According to r2SCAN, tetragonal WFe42Ge13As2 in I4mm has a volume of 12.4 Å^3/atom.
At the r2SCAN level, tetragonal Ti2GeO6 in I4_1/amd shows a volume of 11.1 Å^3/atom.
According to PBEsol, cubic ThV53 in Pm-3m has a volume of 13.2 Å^3/atom.
According to r2SCAN+rVV10, La3AsSe3 in R3c has a volume of 26.7 Å^3/atom.
According to HSE06+D3, BaCuScTe2S in Cmcm has a volume of 24.7 Å^3/atom.
According to r2SCAN+rVV10, tetragonal Li7CuGa8S16 in P-4 has a volume of 19.5 Å^3/atom.
At the r2SCAN level, Mo24Se31 in R3 shows a volume of 22.6 Å^3/atom.
At the r2SCAN level, tetragonal FeNi12OsZn2 in P4/mmm shows a volume of 11.1 Å^3/atom.
According to r2SCAN, tetragonal HgZnF4 in I4_1/a (no spin) has a volume of 13.0 Å^3/atom.
According to HSE06, Sc2Al4O9 in P-3c1 has a volume of 9.5 Å^3/atom.
According to r2SCAN, monoclinic Cu2NiAlS4 in Pc has a volume of 17.9 Å^3/atom.
According to r2SCAN+rVV10, orthorhombic Mn2Ta5S10 in C222_1 has a volume of 17.8 Å^3/atom.